Calculated properties

At the optB88-vdW level, a TaNbSi(110) slab in Fmmm, no. 69 (8.8-Å-thick slab) shows a work function Φ of 4.23 eV.

According to r²SCAN, the Mg_{Ni}⁰ defect in CaMgNiGe₂ in I4̄m2, no. 119 (25-site supercell) has a density of electronic states g(E) within roughly 0.4 eV on either side of the Fermi level of 0.317 states/eV per atom.

According to HISS, a (311) thin film of platinum dialuminide (approximately 7 Å thick) has a density of electronic states g(E) within roughly 0.2 eV on either side of the Fermi level of 0.418 states/eV per atom.

At the r²SCAN level, a neutral Sc-on-Ag antisite in ScPtAg in P4/nmm (24-atom cell) shows an average outward relaxation of the first-neighbor shell around the defect of 0.017 Å and a largest displacement of a host atom of 0.251 Å.

At the AM05 level, the Ru_{Fe} defect in MnFe₂Ni₂ in R3̄m, no. 166 (1 out of 14) shows a density of electronic states g(E) within roughly 0.4 eV on either side of the Fermi level of 1.277 states/eV per atom, a spin polarization near the Fermi level of -22.52 % and a max. atomic spin moment ms of 2.998 Bohr magnetons.

According to r2SCAN+rVV10, the Ru_{Sn} defect (3-fold site) in tritin tetraoxide in P2₁/c, no. 14 (1 out of 12) has a cell length a of 7.614 Å, a unit cell dimension b of 4.785 Å, a length of lattice vector c of 5.751 Å, an average distance from the impurity site to the 3 nearest atoms of 2.089 Å and a lattice volume change on a per-atom basis of -7.419 %.

According to MACE-MPA-0 (machine-learned potential), Ba5Se2S2Te in Immm has a bulk modulus B of 39 GPa.

At the LDA level, a SrPtIn(001) slab in P2₁3, no. 198 (10.5-Å-thick slab) shows a density of electronic states g(E) within roughly 0.2 eV on either side of the Fermi level of 0.484 states/eV per atom.

According to r²SCAN, La₃Co₂Ni₄ in C2/m, no. 12 has a density of electronic states g(E) within roughly 0.2 eV on either side of the Fermi level of 0.806 states/eV per atom.

According to r²SCAN, L10 NbIr has a density of electronic states g(E) within roughly 0.4 eV on either side of the Fermi level of 0.809 states/eV per atom.

According to r²SCAN, the Hf_{Y} defect (5-fold site) in Y₅Co₂Si in Fmmm, no. 69 (1 out of 20) has a density of electronic states g(E) within roughly 0.4 eV on either side of the Fermi level of 0.896 states/eV per atom.

At the rMS-RPBEl level, the Mg_{Si} defect in titanium disilicide in P3₂12, no. 153 (1 out of 18) shows a density of electronic states g(E) within roughly 0.4 eV on either side of the Fermi level of 0.475 states/eV per atom.

According to r2SCAN+SOC, the (010) surface of ZrWMoN2 in Cc (5.2 Å film) has a work function Φ of 3.35 eV.

According to GGA-PBEsol, Pb substituting for V (7-fold site) in V5Se4 in I4/m (1 in 15) has a density of electronic states g(E) within roughly 0.4 eV on either side of the Fermi level of 0.732 states/eV per atom.

According to PET-OMAD-S+D3(BJ) (machine-learned potential), RbKAgAs in P2₁/m, no. 11 has a V/N of 28.0 Å3/atom.

According to r²SCAN, Se substituting for Ge in chalcopyrite ZnGeP2 in I-42d (25% Se) has a cell length a of 5.483 Å, a length of lattice vector c of 10.91 Å, an average distance from the impurity site to the 4 nearest atoms of 2.529 Å and a lattice volume change on a per-atom basis of 3.049 %.

At the GAM level, Cs₂NbSeCl₅ in I4mm, no. 107 (remark: without LO-TO splitting) shows a highest-frequency Γ mode without LO–TO splitting of 333 cm⁻¹.

According to r²SCAN, HgTl₂PbBr₄ in C2/m, no. 12 has a cell length a of 13.87 Å, a unit cell dimension b of 4.531 Å, a length of lattice vector c of 9.455 Å, a volumetric mass density of 6.828 g cm⁻³, an average nearest-neighbor distance of 3.132 Å and a β (conventional cell) of 111.5 deg.

At the r2SCAN+SOC level, a TiMo₂(110) slab in I4/mmm, no. 139 (4.4-Å-thick slab) shows a density of electronic states g(E) within roughly 0.2 eV on either side of the Fermi level of 1.501 states/eV per atom.

At the HSEsol level, a SrZn₂(101̄0) slab in P6₃/mmc, no. 194 (10.0-Å-thick slab) shows a density of electronic states g(E) within roughly 0.2 eV on either side of the Fermi level of 0.547 states/eV per atom.

According to r²SCAN, the (110) surface of NiAu2 in I4/mmm (10.0 Å film) has a work function Φ of 5.22 eV.

At the PET-MAD-S 1.6 (machine-learned potential) level, Al₂GaB₃N₆ in P31m, no. 157 shows a polycrystalline P-wave velocity of 10.67 km/s, a transverse elastic wave velocity in the polycrystal of 5.950 km/s and a Debye characteristic temperature from elastic data of 973.2 K.

According to HSE, an YRu₂Ge₂(100) slab in I4/mmm, no. 139 (4.2-Å-thick slab) (remark: doubtful: it includes the strain energy of another functional's geometry) has a surface formation energy of 2.06 J/m².

At the r²SCAN level, Au substituting for Sn in Cd2SnO4 in Pbam (1 in 4) shows a cell length a of 5.606 Å, a unit cell dimension b of 9.853 Å, a length of lattice vector c of 3.216 Å, an average distance from the impurity site to the 6 nearest atoms of 2.106 Å and a lattice volume change on a per-atom basis of 0.037 %.